## RbEuSiS₄ in P2₁2₁2₁, 151Eu Mössbauer resonance
r2SCAN+rVV10 results
Eu isomer shift δ (vs. EuF₃): -3.1 mm/s

## EuMg₂Si₂ in I4/mmm, 151Eu Mössbauer resonance
DFT-r2SCAN results
Eu isomer shift δ (vs. EuF₃): -9.9 mm/s
e²qQ for Eu: 5.42 mm/s
Vzz at the Eu nucleus: 4.31 ×10²¹ V/m²
asymmetry parameter η of the Eu EFG tensor: 0.00

## Sr₂Eu(PO₄)₂ in R-3m, 151Eu Mössbauer resonance
DFT-r2SCAN results
Eu isomer shift δ (vs. EuF₃): -15.3 mm/s
e²qQ for Eu: -28.81 mm/s
Vzz at the Eu nucleus: -22.9 ×10²¹ V/m²
asymmetry parameter η of the Eu EFG tensor: 0.00

## Eu(BF₄)₂ in C2/m, 151Eu Mössbauer resonance
DFT-r2SCAN results
Eu isomer shift δ (vs. EuF₃): -17.1 mm/s
e²qQ for Eu: -17.20 mm/s
Vzz at the Eu nucleus: -13.7 ×10²¹ V/m²
asymmetry parameter η of the Eu EFG tensor: 0.71

## SrEuAg₂Sb₂ in P-3m1, 151Eu Mössbauer resonance
r2SCAN+rVV10 results
Eu isomer shift δ (vs. EuF₃): -11.7 mm/s
e²qQ for Eu: 1.47 mm/s
Vzz at the Eu nucleus: 1.17 ×10²¹ V/m²
asymmetry parameter η of the Eu EFG tensor: 0.00

## EuCm₃(PO₄)₄ in Cm, 151Eu Mössbauer resonance
DFT-r2SCAN results
Eu isomer shift δ (vs. EuF₃): 0.2 mm/s

## Ba₂EuI₆ in P-62m, 151Eu Mössbauer resonance
r2SCAN+rVV10 results
Eu isomer shift δ (vs. EuF₃): -14.6 mm/s
e²qQ for Eu: -8.13 mm/s
Vzz at the Eu nucleus: -6.47 ×10²¹ V/m²
asymmetry parameter η of the Eu EFG tensor: 0.00

## PbEuTe₂ in P4/mmm, 151Eu Mössbauer resonance
r2SCAN+rVV10 results
Eu isomer shift δ (vs. EuF₃): -11.9 mm/s
e²qQ for Eu: 1.13 mm/s
Vzz at the Eu nucleus: 0.90 ×10²¹ V/m²
asymmetry parameter η of the Eu EFG tensor: 0.03

## alpha-Eu₂Mo₃O₁₂, 151Eu Mössbauer resonance
DFT-r2SCAN results
Eu isomer shift δ (vs. EuF₃): 1.3 mm/s

## alpha-EuB₃O₆, 151Eu Mössbauer resonance
DFT-r2SCAN results
Eu isomer shift δ (vs. EuF₃): 0.8 mm/s

## K₂EuGeSe₅ in P2₁/c, 151Eu Mössbauer resonance
r2SCAN+rVV10 results
Eu isomer shift δ (vs. EuF₃): -12.1 mm/s
e²qQ for Eu: -9.31 mm/s
Vzz at the Eu nucleus: -7.41 ×10²¹ V/m²
asymmetry parameter η of the Eu EFG tensor: 0.53

## orthorhombic EuCoO₃, 151Eu Mössbauer resonance
DFT-r2SCAN results
Eu isomer shift δ (vs. EuF₃): 0.0 mm/s